compound; space group; functional; ρ [g/cm³]; mean nearest-neighbour distance [angstrom]; lattice constant a [angstrom]; ⟨d_NN⟩ (Re site, 8-fold coordination) [angstrom]
AlFe₂Re; F4̄3m; r2SCAN meta-GGA; 10.46; 2.558; 5.909; 2.558